## Al(CH3)/Ir(211), lateral cell area: 1.09 nm²
rev-vdW-DF2 results
remark: a forced packing, past saturation
Φ at 11.9 adsorbates per nm²: 4.20 eV
q_Bader per adsorbate (average, 11.9 nm⁻²): 1.32 e
Φ at 12.8 adsorbates per nm²: 4.00 eV
q_Bader per adsorbate (average, 12.8 nm⁻²): 1.31 e

## the gas-phase ligand exchange TaF5 + SiH2Cl2 → TaHF4 + SiHCl2F
transition-state theory with Eckart tunneling on ωB97M-V//ωB97X-D3(BJ) results
remark: not checked against measurements
log₁₀ reaction probability per collision (100 °C, high-pressure limit): -14.0
log₁₀ reaction probability per collision (200 °C, high-pressure limit): -12.2
log₁₀ reaction probability per collision (300 °C, high-pressure limit): -11.1
log₁₀ reaction probability per collision (400 °C, high-pressure limit): -10.2

## nickel–zinc neutral-atom pair in isolation, lowest of the calculated electronic states
scalar-relativistic r²SCAN results
energy of the highest occupied orbital at an internuclear distance of 0.25 Å: -5.61 eV
energy of the highest occupied orbital at an internuclear distance of 0.3 Å: -5.13 eV
energy of the highest occupied orbital at an internuclear distance of 0.35 Å: -6.41 eV
energy of the highest occupied orbital at an internuclear distance of 0.4 Å: -6.37 eV
energy of the highest occupied orbital at an internuclear distance of 0.45 Å: -6.54 eV
energy of the highest occupied orbital at an internuclear distance of 0.5 Å: -6.61 eV

## gas-phase electron-impact dissociative ionization ScCl2Br + e⁻ → Cl⁺ + ScClBr + 2e⁻
CCSD(T)//ωB97X-D3(BJ) results
remark: not checked against measurements
0 K thermochemical limit for the reaction: 18.31 eV

## 1H-WSe2 monolayer, free-standing, with one top-side Se point vacancy and one Nb atom, as adsorbed, bottom-side approach
r²SCAN+rVV10 results
q_Bader(Nb): 1.17 e
m_Hirshfeld(Nb): 0.49 μB
net spin moment: 1 μB
minimum Nb–W separation: 2.37 angstrom
minimum Nb–Se separation: 2.40 angstrom

## 6.25 cat% Sr-doped polar orthorhombic ZrO2 (Pca21) with charge-compensating vacancies on 3.12% of the oxygen sites and dopants sequentially filling neighboring cation layers perpendicular to the c axis, no applied stress or strain, modeled with a Zr30Sr2O62 cell
r²SCAN+rVV10 results
remark: not checked against measurements
mean optical dielectric constant: 4.92

## (NH2 + H)/AlN(10-10) at a coverage of one NH2 on each surface Al and one H on each surface N, reaction NH2* + aniline → NHPh* + NH3 (surface group's replacement), lateral cell size 0.93 nm²
r²SCAN+rVV10 results
remark: not checked against measurements; includes a rearrangement after desorption
energy cost of releasing the product molecule from the surface into the gas phase: -1.06 eV

## amorphous In-Ga-Zn oxide (In:Ga:Zn = 2:1:1), O atom (bonded to 2 In and 1 Zn; 3.39 Å from the defect) (the lower in shift of 2 such) at an O vacancy (charge +2; the missing O was bonded to 4 In; nearest metals In at 2.1 Å, In at 2.2 Å, In at 2.6 Å, In at 2.9 Å and In at 3.5 Å)
r2SCAN results
remark: not checked against measurements; a learned potential made the glass; without the cell's charged background, about 0.2 eV higher per unit of positive charge; with the core hole its sign may differ
initial-state oxygen 1s core-electron binding energy minus its mean value in the film without defects: -0.17 eV
initial-state O 1s core-level binding energy shift relative to the same atom in the defect-free structure: 0.11 eV

## SmScO3 (samarium scandate) [Pnma, #62]
PBEsol results
static k value (at 0 K): 25.2

## RuSi(110) surface process RuCl4* + SiH3* → RuCl3* + SiH3Cl* (CsCl-type crystal, terminated by Ru and Si atoms)
rev-vdW-DF2 results
remark: this method puts whole depositions too far uphill
reaction energy relative to isolated adsorbed species, without coadsorbate interactions: -0.32 eV

## GaN (gallium nitride) [F-43m, #216], shifted (110) antiphase boundary, periodic images 30 Å apart
TASK on r²SCAN geometries results
remark: not checked against measurements; a shift away from the gap comes only from the repetition
calculated band gap reduction: 0.143 eV
valence band maximum relative to that of the perfect crystal: 0.154 eV
ΔE_c relative to the perfect crystal (positive = higher in energy): 0.011 eV

## IrAl [Pm-3m], free-standing 2.33 nm thick (110) film, 11 atomic layers
r2SCAN results
separation of atomic planes 1 and 2 from the top after relaxation: 2.145 angstrom
separation of atomic planes 2 and 3 from the top after relaxation: 2.113 angstrom
separation of atomic planes 3 and 4 from the top after relaxation: 2.115 angstrom

## amorphous oxide of In and Zn in the atomic ratio 1:1, Zn atom (neighbours O at 1.97, 1.98, 2.04, 2.06 and 2.15 Å; nearest metal Zn at 2.81 Å; 3.72 Å from the defect) at interstitial H (charge 0; as H on metal; nearest metals Zn at 1.8 Å, Zn at 1.8 Å, In at 3.6 Å, In at 3.6 Å and Zn at 3.6 Å)
r2SCAN results
remark: a learned potential made the glass; the isotropic part lacks core polarization; this form is never the stable one in HSE06
A_iso(⁶⁷Zn): -5.8 MHz
⁶⁷Zn HFC tensor principal value of least magnitude: -4.5 MHz
intermediate-magnitude principal value of the ⁶⁷Zn hyperfine tensor: -6.0 MHz
⁶⁷Zn hyperfine coupling A_zz (largest-magnitude principal value): -7.0 MHz

## gaseous CrF2⁺, quartet, cation of: chromium difluoride
ωB97X-D3(BJ) results
zero point energy (ZPE): 0.117 eV

## Si(100)(2×1) with two H atoms per dimer (one on each Si), etch step (*Si)2(*SiH)SiBr + HCl(g) → (*Si)2SiBrCl + *SiH2 (HCl breaking the Si-Si dimer bond), 1.18 nm² slab model
HSE06-D3(BJ)//r²SCAN+rVV10 results
remark: not checked against measurements
reaction energy from separated reactants to product: -0.65 eV

## Be–Be pair (neutral atoms, isolated), lowest unrestricted SCF solution located
scalar-relativistic Hartree-Fock results
remark: unlike r2SCAN's
net number of unpaired spins at a separation of 1.8 Å: 0.00

## S substituting for Si at the Σ9 (221)[1-10] symmetric tilt grain boundary in fluorite CoSi2, solute coverage of one atom per 1.27 nm²
PBEsol results
remark: not checked against measurements
min E_seg vs. substitutional solute in bulk CoSi2 (E_seg < 0: segregation favored): -0.72 eV

## Sc5Rh2In4 [Pbam, #55], at the r2SCAN equilibrium geometry, lattice constants ordered c < a < b
PBEsol results
ballistic conductance per unit area across the (001) plane: 0.410 ×10¹⁵ S/m²
ballistic conductance per unit area across the (100) plane: 0.247 ×10¹⁵ S/m²
ballistic conductance per unit area across the (010) plane: 0.235 ×10¹⁵ S/m²
ballistic conductance per unit area across the (110) plane: 0.247 ×10¹⁵ S/m²
ballistic conductance per unit area across the (101) plane: 0.411 ×10¹⁵ S/m²
ballistic conductance per unit area across the (011) plane: 0.410 ×10¹⁵ S/m²

## Cu [Fm-3m], Ag-F pair (Ag on Cu's site and F on Cu's site), 108-site supercell, 2.82 Å apart, on lattice sites 2.53 Å apart, sharing no host neighbours
RPBE on rescaled r²SCAN geometries results
remark: the same calculation in r2SCAN missed its lab check on indium's pairs in Cu and Ag
E_b (positive if bound): 0.142 eV

## gas-phase dissociation GaMe2(O2CH) → GaMe2 + O2CH
B2GP-PLYP-D3(BJ)//ωB97X-D3(BJ) results
remark: not checked against measurements
bond cleavage energy at 0 K: 5.26 eV

## gaseous OAc, name: the neutral radical of the acetato ligand
CCSD(T)//ωB97X-D3(BJ) results
adiabatic electron affinity (AEA): 3.25 eV

## amorphous indium gallium zinc oxide with an atomic ratio of In:Ga:Zn = 3:2:1, O atom (neighbours Ga at 1.82 Å (which has 4 O), Ga at 1.93 Å (4 O), In at 2.08 Å (5 O); 2.7 Å from the defect) at an O vacancy (charge +2; the missing O was bonded to 2 In and 1 Ga; nearest metals In at 2.0 Å, In at 2.4 Å, Ga at 2.6 Å, Ga at 3.0 Å and Ga at 3.4 Å)
HSE06 ΔSCF on r²SCAN geometries results
remark: not checked against measurements; a learned potential made the glass; without the cell's charged background, about 0.2 eV higher per unit of positive charge
XPS chemical shift ΔE_b of the O 1s level relative to its mean in the defect-free film: 0.84 eV

## gaseous AuF2⁺, triplet, cation of: gold difluoride
ωB97X-D3(BJ) results
Hirshfeld charge on Au: 1.18 e
Hirshfeld atomic charge of each F: -0.09 e
Hirshfeld spin population ρ_spin(Au): 1.25
Hirshfeld spin population ρ_spin of each F: 0.38

## amorphous indium gallium zinc oxide with an atomic ratio of In:Ga:Zn = 4:1:1, In atom (neighbours O at 2.01, 2.11, 2.12, 2.20 and 2.25 Å; nearest metal In at 3.16 Å), defect-free, melt-quenched sample 1
LAK ΔSCF on r²SCAN geometries results
remark: not checked against measurements; a learned potential made the glass
XPS chemical shift ΔE_b of the In 3d level relative to its mean in the defect-free film: 0.14 eV

## the aqueous oxidation of the Si-Si bond of SiH3-SiH3 (a cluster model of silicon) by H2O2 with F⁻, 3 further explicit waters, etchant at 1 mol/L, its parts already together, multistep oxidation
ωB97M-V/C-PCM//B3LYP-D4 results
remark: this method missed its lab check
G(reactant complex) − G(separated reactants) at 25 °C: 28.0 kJ mol⁻¹
free energy of activation from the separated reactants to the first transition state at 25 °C (Si–O bond formation with 2 hydrogen transfers): 71.1 kJ mol⁻¹
ΔG(separated reactants → intermediate adduct) at 25 °C: 68.6 kJ mol⁻¹
ΔG(TS2) vs. separated reactants (Si–O formation, Si–Si and O–O scission, H transfer, 25 °C): 96.8 kJ mol⁻¹
Gibbs free energy change from the separated reactants to the product complex at 25 °C: -491.4 kJ mol⁻¹

## interfacial C at coincident Ru(0001)/low-quartz SiO2(0001) (O-terminated), ground-state solute site, one solute per 0.82 nm² of interface, lattice-matched at 13:4 surface cells with a 13.9° twist, SiO2 strained by -0.9% and -0.9%
r2SCAN results
remark: an idealized interface, with no sites tried inside the SiO2
nearest O neighbour distance from the C solute: 1.32 angstrom
Q_Bader(C solute): 0.25 e
Voronoi volume of the C solute: 8.9 Å³

## amorphous indium gallium zinc oxide with an atomic ratio of In:Ga:Zn = 2:3:1, O atom (of a hydroxyl; neighbours Zn at 1.96 Å (which has 4 O), In at 2.20 Å (4 O), In at 2.23 Å (6 O); H at 0.992 Å; 0.99 Å from the defect) at interstitial H (charge -1; as a hydroxyl; nearest metals Zn at 2.5 Å, Ga at 2.6 Å, In at 2.8 Å, In at 2.9 Å and In at 3.0 Å)
r2SCAN results
remark: not checked against measurements; a learned potential made the glass; metals trap two of the electrons, and in HSE06 such forms are almost never as stable as charge +1; includes a lasting rearrangement of the glass; without the cell's charged background, about 0.2 eV higher per unit of positive charge; with the core hole its sign may differ
initial-state oxygen 1s core-electron binding energy minus its mean value in the film without defects: -0.15 eV
initial-state O 1s core-level binding energy shift relative to the same atom in the defect-free structure: 0.31 eV

## ZrAl [Cmcm, #63], hop of a host Zr atom into an adjacent Zr vacancy, jump vector (0.5, -0.18, 0.5) in fractional coordinates, jump length 3.36 Å
r²SCAN + a wind-force scattering model results
remark: this method missed its lab check; its sign is often wrong in transition metals
wind effective valence times resistivity, K, with the current parallel to the atomic jump (negative sign for a wind force along the electron flow): 154 micro-ohm cm
product of wind effective charge and resistivity, K = ρZ*_wind, current along the a axis (negative if the atom is pushed with the electrons): 227 micro-ohm cm
wind effective valence–resistivity product K for current parallel to b (negative for momentum transfer that pushes the atom along the electron flow): 34 micro-ohm cm
wind-force parameter K = Z*_w ρ for c-axis current (negative when the electron wind pushes the atom along the electron flow): 211 micro-ohm cm

## strained Si0.5Ge0.5(001)-(2×1):H, lattice-matched in plane to Si (−2.0%), with the reaction site excluded from the H coverage, reaction Si2H6(g) → SiH3* + SiH3* (dissociative adsorption; SiH3 goes to the Si atom and SiH3 to the Ge atom) at the two atoms of one dimer (bare Si and bare Ge), lateral cell area of 2.36 nm²
transition-state theory on HSE06-D3(BJ)//r²SCAN+rVV10 results
remark: r2SCAN+rVV10 missed its lab check on barriers; one random arrangement of the alloy
log10 k (s⁻¹) for barrier crossing from the adsorbed state, 800 °C: 8.9
log10 k (s⁻¹) for barrier crossing from the adsorbed state, 1000 °C: 9.5

## CH3Cl* on Si-terminated Mo5Si3(110)
r²SCAN+rVV10//rev-vdW-DF2 results
remark: the same calculation in rev-vdW-DF2 missed its lab check
chemisorption or physisorption energy (negative if bound): -0.53 eV
formation energy referenced to gas-phase CH4, HCl and H2: 0.41 eV

## α-cristobalite SiO2(101) with 4.9 single silanols per nm², C atom (in CH2O; bonded to 2 H and O, and to O of the surface) of reacted HCHO (turned into CH3O2 (with OH from the slab, on Si)), coverage 0.61 per nm²
PBEsol ΔSCF on r²SCAN+rVV10 geometries results
remark: its lab check passed, but had no case like this; other products may be lower
C 1s core-level binding energy (CLBE, from the surface's pre-adsorption vacuum level, aligned to one measured peak): 293.83 eV

## the aqueous cleavage of the Si-O bond of Si(OSiH3)2(OH)-OSiH3 (a cluster model of SiO2) by water (helped by NH4⁺), 3 further explicit waters, etchant at 1 mol/L, associative path
LC-ωPBE-D3(BJ)/SMD//B3LYP-D4 results
remark: this method missed its lab check; the change with temperature is unreliable
log10 of the pseudo-first-order Eyring rate constant per bond in s⁻¹ at 80 °C and 1 mol/L etchant: -2.1